DFT results

## MFM capacitor at V = 0 (film: Pca21 HfO2 (001), both electrodes: TiN (111) with Ti termination), 8 cation planes thick, rock-salt TiN strained to fit the film, abrupt single-domain model, polarization counted from cubic fluorite, with 1 O removed for each outermost cation at its top interface, at the top electrode
r2SCAN+rVV10 results
remark: this method missed its lab check; includes any change in the interface's bonding
effective charge-screening length l_eff: 0.094 angstrom

## a shorted capacitor of wurtzite Ga0.67Sc0.33N (0001) between Zr(0001) electrodes, 8 cation planes thick, ordered alloy with zigzag chains of the rarer cation, hcp Zr strained to fit the film, single domain
r2SCAN+rVV10 results
remark: this method missed its lab check; an interface reacted; rough, as the potential in the film isn't linear; includes any change in the interface's bonding
effective charge-screening length l_eff: -0.013 angstrom

## short-circuited Mo(110)/Hf0.5Zr0.5O2(001)/Mo(110) capacitor with a polar Pca2_1 film, 8 cation planes thick, ordered alloy, bcc Mo strained to fit the film, abrupt single-domain model, polarization counted from cubic fluorite, with Ti in place of the metal of the electrode's first plane at its top interface, at the top electrode
r2SCAN+rVV10 results
remark: this method missed its lab check; a band edge is near the Fermi level in r2SCAN+rVV10, so carriers may spill into the film; includes any change in the interface's bonding
effective charge-screening length l_eff: 0.066 angstrom

## polar tetragonal (P4mm) PbTiO3(001) slab between the (001) faces of two short-circuited iron electrodes, thickness 17 cation planes, terminated by TiO2, body-centered cubic iron strained to match the ferroelectric, abrupt junctions, single-domain state
r2SCAN+rVV10 results
remark: this method missed its lab check; carriers spilled into the film in r2SCAN+rVV10, so barriers and fields reflect a pinned band edge, not the interface; includes any change in the interface's bonding
effective charge-screening length l_eff: 0.022 angstrom